rev-vdW-DF2 on r²SCAN+rVV10 geometries predicts that one CO molecule in amorphous carbon-doped silicon oxide (SiCOH) with a methyl/Si molar ratio of unity (represented by Si$_{22}$C$_{22}$O$_{33}$H$_{66}$) (most stable site in a single supercell, center 2.31 Å from the nearest unperturbed host atom, shortest guest–host distance d(O–H) = 2.62 Å) (remark: not checked against measurements; the glass is a bond-switching model) has a solution energy (relative to the free gas, negative if bound) of -0.20 eV. r²SCAN+rVV10 on rescaled r²SCAN geometries gives O at a vacancy trap on the Ir sublattice of AlIr (Pm$\bar{3}$m) (O with 4 Al and 1 Ir neighbors, including Ir vacancy formation, chemical potentials from gaseous O$_{2}$ for O and the pure element for Ir) (remark: not checked against measurements; the real crystal is probably full of vacancies, unlike this ideal one) an energy of solution ΔE$_{sol}$ (ZPE not included) of -1.13 eV and a zero-point-corrected dissolution energy (zero-point term from r²SCAN) of -1.11 eV. r2SCAN meta-GGA predicts that an Rh atom inserted into amorphous Ru$_{46}$W$_{28}$N$_{26}$ (relaxed from the largest voids, site-averaged) (remark: not checked against measurements; a learned potential made the glass; the glass settled further at some sites) has an E$_{sol}$ vs. bulk Rh of 0.51 eV. PBE0-D3(BJ) on r²SCAN+rVV10 geometries predicts that one H2 molecule in organosilicate glass (SiCOH) with 25% of the bridging O atoms replaced by CH$_{2}$ (Si$_{32}$C$_{16}$O$_{48}$H$_{32}$ supercell) (most favorable site in one cell, center to nearest glass atom 2.55 Å before insertion, shortest contact after insertion 2.56 Å for H–H) (remark: not checked against measurements; the glass is a bond-switching model) has a solution energy (relative to the free gas, negative if bound) of -0.14 eV. r2SCAN meta-GGA predicts that a $\mathrm{Ge_{Al}}$ center in Al$_{2}$Cu (I4/mcm) (remark: not checked against measurements) has a defect formation energy of dissolved Ge, chemical potentials fixed by bulk Ge and bulk Al of 0.56 eV. PBEsol on rescaled r²SCAN geometries gives O at a vacancy trap on the Al sublattice of Al$_{3}$Ti (I4/mmm) (energetically most favorable Al site, O adjacent to 2 Al and 2 Ti, including the cost of creating the vacancy, H$_{2}$O as O source with H$_{2}$ as by-product, elemental Al reference) (remark: not checked against measurements) an energy of solution ΔE$_{sol}$ (ZPE not included) of 1.57 eV and a zero-point-corrected dissolution energy (zero-point term from r²SCAN) of 1.34 eV. PBEsol on rescaled r²SCAN geometries predicts that a $\mathrm{O_{i}}$ center in Ru (P6$_{3}$/mmc) (most favorable position, O 4-fold coordinated by Ru, with respect to O in gaseous O$_{2}$) (remark: the same calculation in r2SCAN missed its lab check on heats of solution) has an energy of solution ΔE$_{sol}$ (ZPE not included) of 1.25 eV and a zero-point-corrected dissolution energy (zero-point term from r²SCAN) of 1.33 eV. PBEsol on r²SCAN geometries predicts that an W atom inserted into amorphous Ti$_{47}$N$_{33}$O$_{20}$ (relaxed from the largest voids, site-averaged) (remark: not checked against measurements; a learned potential made the glass) has an E$_{sol}$ vs. bulk W of 1.91 eV.